Computed values

| formula | system | method | remark | result |
|---|---|---|---|---|
| a free-standing (101) film of 12 cation layers cut from polar orthorhombic (Pca21) ZrO2 | polar axis c, with 1 × (F⁻ added on the positive face and O replaced by F on the negative face) per 37 Å² cell | PBEsol on r²SCAN+rVV10 geometries | not checked against measurements | surface energy γ (mean of both faces, relative to the crystal and free HF and H2O at 0 K) 0.95 J m-2; energy with respect to the bulk monoclinic (P21/c) phase and isolated HF and H2O molecules at 0 K 235.7 meV per cation; parent-crystal ΔE vs. bulk monoclinic (P21/c) 52.3 meV per cation; ΔE_vac (P+ surface minus P− surface) -0.52 eV |
| a free-standing (001) film of 2 cation layers cut from polar orthorhombic (Pca21) Hf0.5Zr0.5O2 | polar axis c, Hf and Zr in alternate planes, with 1 × (OH⁻ added on the positive face and H⁺ added on the negative face) per 26 Å² cell | r²SCAN+rVV10 | not checked against measurements; it may have no barrier to the lower form; only metastable | surface energy γ (mean of both faces, relative to the crystal and free H2O at 0 K) 1.34 J m-2; excess energy over the bulk monoclinic (P21/c) polymorph and free H2O molecules at 0 K 1149.0 meV per cation; energy relative to the most stable structure found for this film 10 meV per cation |